## hexagonal VB2, (10-11) slab, film thickness 3.9 Å
mBEEF results
remark: doubtful: it includes the strain energy of another functional's geometry
surface energy γ: 2.48 J/m2

## Cu21Si2Ge (space group Immm, #71)
WC results
DOS near E_F (about ±0.4 eV): 0.260 states/eV per atom

## HfSn3S4Se4 (space group P1, #1), bromine-for-sulfur substitution (Br_S) (site 1 of 3), 1 of 12 replaced
HSE06+D3(BJ) results
energy of substitution: -0.21 eV

## FeCu4Se4 (space group I-42m, #121)
DFT (r2SCAN) results
formation energy per atom: -0.28 eV/atom

## TiTeSe4O12 (space group P-1, #2)
mBEEF results
threshold energy for strong absorption (10 per micrometer): 3.281 eV
reflectance at 589 nm: 16.92 %
refractive index n (λ = 589 nm): 2.397
extinction coefficient at 589 nm: 0.002
refractive index n (λ = 193 nm): 1.901
extinction coefficient at 193 nm: 1.256

## AlB2As3 (space group I-4m2), Ge substituting for Al, 1 in 9
DFT (r2SCAN) results
theoretical largest spacing between adjacent energy levels near the Fermi level: 0.617 eV
theoretical gap between the highest occupied and lowest unoccupied levels: 0.000 eV

## MgScCu2 (space group P63/mmc, #194), (10-10) slab, film thickness 11.4 Å
DFT (r2SCAN) results
DOS near E_F (about ±0.2 eV): 0.682 states/eV per atom

## Y6BSe3S2 (space group C2/m, #12), (010) slab, film thickness 11.7 Å
DFT (r2SCAN) results
DOS near E_F (about ±0.2 eV): 0.464 states/eV per atom